| crystal | space group | case | method | remark | result |
|---|---|---|---|---|---|
| SrIn$_2$SnO$_6$ | #146 | In$_\text{Sn}$ (q = 0), supercell of 40 atoms | DFT-HSE06 | - | theoretical widest DOS gap near the Fermi level E$_F$ 2.260 eV; theoretical HOMO-LUMO energy gap ΔE$_{HL}$ 0.503 eV; cell spin magnetic moment 1 Bohr magnetons; max. atomic spin moment m$_s$ 0.240 Bohr magnetons |
| CoGa$_2$ | #139 | - | MACE-MPA-0 (machine-learned potential) | without LO-TO splitting | highest-frequency Γ mode without LO–TO splitting 268 cm^-1 |